According to hybrid DFT (HSE06), Nb4PdIn (P2/m) has a density of states within about 0.4 eV of the Fermi level of 0.479 states/eV per atom.
At the DFT-PBEsol level, TiAgGa (Amm2) (lattice fixed to that of ScAgGa) shows a density of states within about 0.4 eV of the Fermi level of 0.885 states/eV per atom, a Drude plasma energy (mean over directions) of 3.433 eV and a resistivity times mean free path, ρλ (mean over directions) of 13.46 10⁻¹⁶ Ω m².
At the hybrid DFT (HSE06) level, W2RuCuAl8 (P312) shows a density of states within about 0.4 eV of the Fermi level of 0.475 states/eV per atom.
According to r²SCAN+rVV10, Au2SnTe3 (Cmc21) has a density of states within about 0.4 eV of the Fermi level of 0.265 states/eV per atom.
At the DFT-PBEsol level, B1 zirconium carbide shows a density of states within about 0.4 eV of the Fermi level of 0.159 states/eV per atom.
At the DFT (r2SCAN) level, In4AlAs2NSb2 (Cm) shows a density of states within about 0.4 eV of the Fermi level of 0.082 states/eV per atom.
According to DFT-PBEsol, ordered Hf2Ge0.5Si0.5 (I422) has a density of states within about 0.4 eV of the Fermi level of 0.477 states/eV per atom.
According to r²SCAN+SOC, Sc6Si2TeSe3 (C2) has a density of states within about 0.4 eV of the Fermi level of 0.362 states/eV per atom and an energy of mixing from Sc3SiSe2 and Sc3SiTe2 in the Immm structure of 13.17 meV/atom.